Relaxed structures from a DFT study of interstitial H at the Al core of the 30° Shockley partial in AlAs (F-43m)

They can include metastable forms and reference structures, such as a clean host or a free molecule. Learned potentials proposed many of the starting structures, and made any amorphous part.

The defect in the perfect supercell (Al288As288H, charge +1), relaxed in r2SCAN:
577
Lattice="20.8685 -19.675 0 20.8685 19.675 0 0 0 16.0646" pbc="T T T"
Al 20.863 -19.668 -0.001
As 20.87 -17.208 0.001
Al 23.19 -16.391 0
As 16.231 -13.933 0
As 23.188 -13.932 0
Al 18.551 -13.114 0
Al 25.508 -13.116 0.001
As 18.549 -10.655 0
As 25.505 -10.657 0.001
Al 20.87 -9.836 0
Al 27.825 -9.839 0.001
As 13.913 -7.377 -0.002
As 20.868 -7.377 0
As 27.822 -7.38 0.002
Al 16.232 -6.557 -0.001
Al 23.188 -6.559 0.001
Al 30.142 -6.561 0.003
As 9.278 -4.098 -0.002
As 16.232 -4.099 0
As 23.188 -4.1 0.001
As 30.145 -4.101 0.003
As 37.108 -4.107 0.009
Al 11.596 -3.279 -0.001
Al 18.551 -3.28 0
Al 25.507 -3.28 0.001
Al 32.465 -3.282 0.004
As 4.642 -0.817 -0.001
As 11.595 -0.82 -0.001
As 18.55 -0.822 0
As 25.507 -0.821 0.001
As 32.464 -0.822 0.003
As 39.412 -0.805 0.003
Al 6.96 0.001 -0.001
Al 13.913 -0.002 0
Al 20.869 -0.003 0
Al 27.826 -0.001 0.001
Al 34.784 -0.002 0.003
As 6.957 2.46 0
As 13.912 2.456 0.001
As 20.869 2.455 0
As 27.825 2.459 0
As 34.782 2.459 0.002
Al 9.276 3.277 0
Al 16.231 3.274 0
Al 30.144 3.279 -0.001
Al 37.1 3.283 0.001
As 9.273 5.736 0.001
As 16.231 5.731 0.001
As 30.143 5.739 -0.001
Al 11.591 6.553 0.001
Al 18.55 6.551 -0.001
Al 32.462 6.56 -0.002
As 11.588 9.011 0.003
As 18.557 9.009 0.001
Al 13.905 9.838 0.001
As 13.894 12.295 0.006
Al 16.229 13.101 0.004
As 23.196 15.572 -0.001
Al 18.564 16.398 0.003
Al 19.504 13.263 1.538
Al 19.71 -16.392 2.008
As 19.71 -13.932 2.009
As 26.666 -13.934 2.009
Al 15.072 -13.114 2.008
Al 22.03 -13.114 2.008
As 15.071 -10.655 2.007
As 22.028 -10.655 2.009
As 28.982 -10.659 2.01
Al 10.434 -9.836 2.006
Al 17.391 -9.835 2.008
Al 24.348 -9.838 2.009
As 10.436 -7.377 2.007
As 17.39 -7.377 2.008
As 24.346 -7.378 2.01
As 31.295 -7.382 2.015
Al 12.754 -6.557 2.006
Al 19.71 -6.558 2.009
Al 26.665 -6.559 2.01
Al 33.614 -6.563 2.01
As 5.803 -4.097 2.007
As 12.754 -4.098 2.007
As 19.71 -4.099 2.009
As 26.666 -4.1 2.011
As 33.623 -4.103 2.014
Al 8.12 -3.277 2.006
Al 15.073 -3.28 2.008
Al 22.029 -3.28 2.009
Al 28.986 -3.281 2.01
Al 35.945 -3.283 2.005
As 1.169 -0.802 2.005
As 8.118 -0.819 2.008
As 15.072 -0.822 2.008
As 22.029 -0.822 2.009
As 28.986 -0.821 2.01
As 35.943 -0.821 2.013
Al 3.485 0.01 2.006
Al 10.436 -0.001 2.008
Al 17.391 -0.003 2.009
Al 24.348 -0.002 2.009
Al 31.305 -0.001 2.01
Al 38.26 0.008 2.007
As 3.482 2.468 2.008
As 10.433 2.457 2.009
As 17.39 2.455 2.009
As 24.348 2.457 2.009
As 31.304 2.458 2.009
As 38.258 2.468 2.012
Al 5.801 3.282 2.008
Al 12.752 3.273 2.009
Al 19.709 3.273 2.008
Al 26.665 3.279 2.007
Al 33.623 3.279 2.009
As 12.748 5.73 2.009
As 19.71 5.73 2.009
As 26.665 5.738 2.007
As 33.622 5.739 2.008
Al 15.066 6.547 2.008
Al 22.032 6.539 2.016
Al 8.116 6.557 2.009
Al 28.984 6.559 2.006
As 15.06 9.002 2.007
As 22.04 8.988 2.031
As 28.984 9.018 2.006
Al 10.432 9.834 2.01
Al 17.382 9.807 2.012
Al 24.348 9.837 2.003
As 17.327 12.248 2.034
As 24.377 12.295 2.029
Al 26.684 13.119 2.014
As 19.733 15.653 2.034
Al 22.052 16.414 2.011
As 20.782 12.358 3.871
As 20.87 -17.211 4.016
Al 23.189 -16.393 4.016
As 16.231 -13.932 4.017
As 23.187 -13.934 4.017
Al 18.551 -13.114 4.016
Al 25.507 -13.117 4.017
As 11.593 -10.657 4.015
As 18.55 -10.655 4.016
As 25.505 -10.658 4.017
Al 13.912 -9.835 4.015
Al 20.87 -9.836 4.017
Al 27.824 -9.84 4.018
As 13.912 -7.377 4.016
As 20.869 -7.377 4.017
As 27.821 -7.38 4.02
Al 9.282 -6.556 4.017
Al 16.232 -6.557 4.016
Al 23.188 -6.559 4.017
Al 30.14 -6.561 4.021
As 9.277 -4.098 4.016
As 16.232 -4.099 4.016
As 23.188 -4.1 4.018
As 30.145 -4.101 4.02
As 37.104 -4.103 4.019
Al 4.641 -3.278 4.014
Al 11.596 -3.278 4.015
Al 18.551 -3.28 4.017
Al 25.508 -3.28 4.018
Al 32.465 -3.282 4.019
As 4.639 -0.818 4.015
As 11.595 -0.82 4.016
As 18.55 -0.822 4.017
As 25.507 -0.821 4.018
As 32.464 -0.822 4.02
As 39.417 -0.808 4.022
Al 0.003 0.003 4.014
Al 6.957 0.001 4.016
Al 13.914 -0.001 4.017
Al 20.869 -0.003 4.017
Al 27.826 -0.001 4.017
Al 34.784 -0.001 4.018
As 6.957 2.46 4.016
As 13.912 2.457 4.017
As 20.869 2.456 4.017
As 27.826 2.459 4.017
As 34.782 2.459 4.018
Al 9.276 3.277 4.017
Al 16.231 3.276 4.017
Al 23.189 3.272 4.019
Al 30.144 3.279 4.016
Al 37.1 3.284 4.018
As 9.274 5.736 4.017
As 16.231 5.735 4.017
As 23.192 5.728 4.025
As 30.143 5.739 4.016
Al 11.593 6.554 4.017
Al 18.551 6.553 4.016
Al 25.506 6.559 4.015
Al 32.462 6.559 4.015
As 11.591 9.013 4.019
As 18.555 9.009 4.02
As 25.507 9.017 4.017
Al 13.911 9.832 4.017
Al 27.825 9.838 4.014
Al 20.851 9.904 3.988
As 13.901 12.292 4.024
As 27.835 12.296 4.023
Al 16.222 13.11 4.034
Al 23.118 13.112 3.986
As 23.196 15.575 4.018
Al 18.552 16.407 4.034
Al 19.711 -16.393 6.024
As 19.709 -13.934 6.024
As 26.665 -13.937 6.025
Al 15.072 -13.113 6.024
Al 22.029 -13.116 6.025
As 15.072 -10.655 6.024
As 22.027 -10.656 6.025
As 28.982 -10.66 6.026
Al 10.434 -9.836 6.023
Al 17.392 -9.836 6.024
Al 24.347 -9.838 6.026
As 10.436 -7.378 6.027
As 17.391 -7.377 6.024
As 24.345 -7.379 6.026
As 31.298 -7.382 6.03
Al 12.754 -6.556 6.024
Al 19.711 -6.558 6.024
Al 26.665 -6.56 6.027
Al 33.618 -6.563 6.03
As 5.798 -4.097 6.024
As 12.754 -4.098 6.024
As 19.71 -4.099 6.025
As 26.667 -4.101 6.027
As 33.623 -4.102 6.029
Al 8.117 -3.278 6.023
Al 15.073 -3.279 6.024
Al 22.03 -3.28 6.025
Al 28.986 -3.281 6.027
Al 35.944 -3.283 6.025
As 1.16 -0.817 6.024
As 8.116 -0.82 6.024
As 15.073 -0.82 6.025
As 22.029 -0.821 6.025
As 28.986 -0.822 6.026
As 35.943 -0.822 6.028
Al 3.479 0.001 6.022
Al 10.435 0 6.024
Al 17.391 -0.001 6.025
Al 24.348 -0.002 6.027
Al 31.305 -0.002 6.026
Al 38.26 0.005 6.028
As 3.478 2.461 6.024
As 10.434 2.458 6.025
As 17.391 2.458 6.025
As 24.348 2.457 6.029
As 31.304 2.458 6.026
As 38.259 2.465 6.028
Al 5.798 3.279 6.024
Al 12.753 3.277 6.025
Al 19.71 3.277 6.024
Al 26.666 3.279 6.024
Al 33.623 3.279 6.025
As 12.752 5.736 6.026
As 19.709 5.736 6.026
As 26.666 5.739 6.025
As 33.623 5.738 6.024
Al 8.116 6.556 6.026
Al 15.072 6.555 6.024
Al 22.02 6.574 6.014
Al 28.984 6.559 6.024
As 15.07 9.014 6.026
As 22.012 9.039 6.007
As 28.984 9.018 6.024
Al 10.433 9.833 6.026
Al 17.389 9.836 6.021
Al 24.333 9.848 6.014
As 17.395 12.295 6.034
As 24.32 12.305 6.005
Al 19.723 13.106 5.962
Al 26.647 13.12 6.012
As 19.711 15.571 6.033
Al 22.027 16.397 6.019
As 20.869 -17.214 8.033
Al 23.189 -16.395 8.032
As 16.231 -13.933 8.033
As 23.187 -13.936 8.033
Al 18.551 -13.115 8.032
Al 25.507 -13.118 8.033
As 11.595 -10.657 8.031
As 18.55 -10.655 8.032
As 25.505 -10.658 8.033
Al 13.914 -9.835 8.031
Al 20.87 -9.837 8.033
Al 27.825 -9.84 8.034
As 13.915 -7.377 8.031
As 20.868 -7.378 8.033
As 27.822 -7.381 8.035
Al 9.264 -6.557 8.028
Al 16.234 -6.557 8.032
Al 23.188 -6.559 8.034
Al 30.141 -6.561 8.036
As 9.275 -4.099 8.031
As 16.233 -4.098 8.032
As 23.188 -4.1 8.034
As 30.145 -4.101 8.036
As 37.101 -4.101 8.038
Al 4.634 -3.278 8.03
Al 11.595 -3.279 8.031
Al 18.552 -3.279 8.033
Al 25.508 -3.282 8.034
Al 32.465 -3.281 8.036
As 4.637 -0.819 8.032
As 11.594 -0.82 8.032
As 18.551 -0.82 8.033
As 25.509 -0.823 8.033
As 32.464 -0.822 8.036
As 39.419 -0.822 8.036
Al 0.001 0.001 8.032
Al 6.956 0 8.032
Al 13.913 -0.001 8.033
Al 20.87 -0.001 8.033
Al 27.827 -0.001 8.033
Al 34.783 -0.002 8.034
As 6.956 2.459 8.033
As 13.913 2.458 8.033
As 20.87 2.458 8.033
As 27.827 2.458 8.032
As 34.782 2.458 8.035
Al 9.275 3.278 8.033
Al 16.232 3.278 8.033
Al 23.184 3.289 8.03
Al 30.145 3.278 8.032
Al 37.1 3.283 8.033
As 9.275 5.737 8.034
As 16.231 5.737 8.034
As 30.146 5.737 8.031
As 23.18 5.753 8.03
Al 11.594 6.555 8.034
Al 18.549 6.56 8.032
Al 25.5 6.565 8.027
Al 32.464 6.559 8.031
As 11.593 9.015 8.035
As 18.548 9.018 8.034
As 25.496 9.025 8.028
Al 13.912 9.834 8.034
Al 27.817 9.842 8.027
Al 20.865 9.851 8.027
As 13.914 12.294 8.038
As 20.853 12.307 8.032
As 27.807 12.3 8.028
Al 16.237 13.113 8.037
Al 23.173 13.116 8.025
As 23.185 15.577 8.032
Al 18.554 16.39 8.036
Al 19.711 -16.393 10.04
As 19.71 -13.934 10.04
As 26.665 -13.937 10.041
Al 15.072 -13.114 10.04
Al 22.029 -13.116 10.04
As 15.072 -10.655 10.04
As 22.028 -10.656 10.041
As 28.983 -10.66 10.042
Al 10.434 -9.836 10.036
Al 17.392 -9.836 10.04
Al 24.347 -9.838 10.041
As 10.435 -7.377 10.032
As 17.391 -7.377 10.04
As 24.345 -7.379 10.042
As 31.3 -7.382 10.043
Al 12.754 -6.556 10.036
Al 19.71 -6.558 10.041
Al 26.665 -6.56 10.042
Al 33.62 -6.563 10.043
As 5.798 -4.098 10.038
As 12.754 -4.098 10.039
As 19.71 -4.099 10.041
As 26.667 -4.101 10.043
As 33.624 -4.103 10.046
Al 8.116 -3.279 10.038
Al 15.073 -3.279 10.04
Al 22.029 -3.28 10.041
Al 28.986 -3.281 10.043
Al 35.945 -3.283 10.047
As 1.16 -0.818 10.041
As 8.116 -0.82 10.04
As 15.073 -0.82 10.04
As 22.029 -0.821 10.041
As 28.986 -0.821 10.043
As 35.943 -0.822 10.045
Al 3.479 0.001 10.041
Al 10.435 -0.001 10.04
Al 17.391 -0.001 10.04
Al 24.347 -0.001 10.038
Al 31.305 -0.001 10.043
Al 38.261 0.003 10.04
As 3.478 2.46 10.041
As 10.434 2.458 10.041
As 17.391 2.458 10.041
As 24.348 2.458 10.034
As 31.304 2.458 10.042
As 38.26 2.463 10.041
Al 5.798 3.279 10.041
Al 12.753 3.277 10.041
Al 19.71 3.278 10.04
Al 26.666 3.28 10.037
Al 33.623 3.278 10.041
As 12.753 5.736 10.042
As 19.709 5.737 10.04
As 26.666 5.739 10.035
As 33.623 5.738 10.041
Al 8.116 6.556 10.041
Al 15.072 6.556 10.042
Al 22.021 6.575 10.041
Al 28.984 6.559 10.036
As 15.07 9.014 10.043
As 28.983 9.018 10.034
Al 10.434 9.833 10.043
Al 17.39 9.836 10.045
Al 24.333 9.848 10.035
As 17.396 12.295 10.045
Al 26.646 13.119 10.039
As 19.712 15.57 10.043
Al 22.028 16.397 10.043
As 22.013 9.038 10.053
As 24.322 12.305 10.051
Al 19.724 13.105 10.089
As 20.87 -17.212 12.049
Al 23.189 -16.394 12.048
As 16.231 -13.932 12.048
As 23.187 -13.934 12.048
Al 18.551 -13.114 12.048
Al 25.507 -13.117 12.049
As 11.593 -10.657 12.046
As 18.55 -10.655 12.048
As 25.505 -10.658 12.049
Al 13.912 -9.835 12.046
Al 20.87 -9.836 12.048
Al 27.825 -9.84 12.049
As 13.911 -7.377 12.046
As 20.869 -7.377 12.049
Al 9.281 -6.556 12.04
Al 16.231 -6.557 12.047
Al 23.188 -6.559 12.049
Al 30.141 -6.561 12.049
As 9.278 -4.098 12.046
As 16.232 -4.099 12.048
As 23.188 -4.1 12.049
Al 4.638 -3.281 12.046
Al 11.595 -3.278 12.047
Al 18.551 -3.28 12.048
Al 25.507 -3.28 12.049
As 4.638 -0.82 12.049
As 11.595 -0.82 12.047
As 18.55 -0.822 12.048
As 25.507 -0.82 12.048
Al 0.003 0.003 12.05
Al 6.957 0 12.048
Al 13.914 -0.001 12.048
Al 20.869 -0.003 12.048
Al 27.826 0 12.049
As 6.957 2.459 12.048
As 13.913 2.457 12.049
As 20.869 2.456 12.048
As 27.826 2.459 12.047
Al 9.275 3.277 12.049
Al 16.232 3.278 12.049
Al 23.188 3.272 12.041
Al 30.144 3.28 12.048
Al 37.1 3.283 12.047
As 9.274 5.736 12.049
As 23.192 5.728 12.036
As 30.143 5.739 12.046
Al 11.593 6.554 12.05
Al 18.552 6.557 12.047
Al 25.506 6.559 12.041
Al 32.462 6.559 12.047
As 18.556 9.012 12.048
As 25.507 9.017 12.039
Al 27.824 9.839 12.041
As 27.835 12.297 12.034
Al 16.227 13.108 12.043
As 23.193 15.572 12.046
Al 18.555 16.402 12.04
As 27.822 -7.38 12.05
As 30.145 -4.101 12.052
As 37.106 -4.104 12.058
Al 32.466 -3.282 12.053
As 32.464 -0.822 12.052
As 39.418 -0.812 12.051
Al 34.784 -0.002 12.052
As 34.782 2.458 12.051
As 16.232 5.736 12.051
As 11.592 9.013 12.051
Al 13.912 9.832 12.052
Al 20.854 9.905 12.061
As 13.905 12.292 12.053
Al 23.117 13.107 12.059
As 20.782 12.357 12.189
Al 22.033 6.541 14.041
As 22.04 8.989 14.027
Al 24.348 9.837 14.049
As 24.377 12.295 14.025
Al 26.683 13.118 14.039
Al 22.048 16.411 14.049
Al 19.711 -16.392 14.056
As 19.71 -13.932 14.056
As 26.666 -13.935 14.057
Al 15.072 -13.114 14.056
Al 22.03 -13.114 14.056
As 15.071 -10.655 14.055
As 22.028 -10.655 14.057
As 28.982 -10.659 14.058
Al 10.434 -9.835 14.053
Al 17.391 -9.836 14.056
Al 24.348 -9.837 14.057
As 10.436 -7.377 14.053
As 17.39 -7.377 14.056
As 24.346 -7.378 14.058
As 31.295 -7.382 14.058
Al 12.754 -6.556 14.054
Al 19.71 -6.558 14.056
Al 26.665 -6.559 14.058
Al 33.615 -6.564 14.061
As 5.803 -4.098 14.054
As 12.754 -4.098 14.055
As 19.71 -4.099 14.057
As 26.666 -4.1 14.058
As 33.625 -4.103 14.062
Al 8.119 -3.277 14.054
Al 15.073 -3.28 14.056
Al 22.029 -3.28 14.057
Al 28.986 -3.28 14.059
Al 35.947 -3.284 14.067
As 1.168 -0.805 14.06
As 8.118 -0.819 14.055
As 15.072 -0.821 14.056
As 22.029 -0.822 14.057
As 28.985 -0.821 14.058
As 35.944 -0.822 14.061
Al 3.485 0.009 14.057
Al 10.436 -0.001 14.056
Al 17.391 -0.003 14.056
Al 24.347 -0.002 14.056
Al 31.305 -0.001 14.059
Al 38.261 0.008 14.059
As 3.482 2.467 14.057
As 10.433 2.457 14.057
As 17.39 2.455 14.056
As 24.348 2.457 14.055
As 31.304 2.459 14.057
As 38.259 2.468 14.056
Al 5.801 3.282 14.057
Al 12.752 3.274 14.057
Al 19.709 3.274 14.056
Al 26.665 3.279 14.054
Al 33.623 3.279 14.057
As 12.748 5.731 14.058
As 19.71 5.731 14.056
As 26.665 5.738 14.053
As 33.622 5.739 14.056
Al 15.066 6.548 14.059
Al 8.116 6.557 14.057
Al 28.983 6.56 14.053
As 15.062 9.003 14.063
As 28.984 9.018 14.053
Al 10.433 9.834 14.059
Al 17.383 9.812 14.051
As 17.337 12.254 14.054
As 19.731 15.64 14.05
Al 19.57 13.215 14.402
As 11.593 -10.656 16.063
Al 13.912 -9.835 16.063
Al 9.278 -6.557 16.061
Al 4.642 -3.277 16.062
Al 23.188 3.275 16.063
As 23.187 5.733 16.062
Al 25.504 6.557 16.061
As 25.508 9.016 16.06
Al 20.906 9.753 16.059
Al 27.825 9.841 16.06
As 21.051 12.167 16.057
As 27.829 12.299 16.061
Al 23.278 13.109 16.057
H 18.779 13.783 16.055
